First-principles data

[PBE] tungsten ruthenium iridium oxide (WRuIr2O8) [Pmmm], neutral oxygen vacancy (next to 2 Ir and 1 Ru), 24-atom cell: mean outward relaxation of the nearest neighbours around the defect = -0.032 Å, maximum displacement of a host atom from its unrelaxed position = 0.102 Å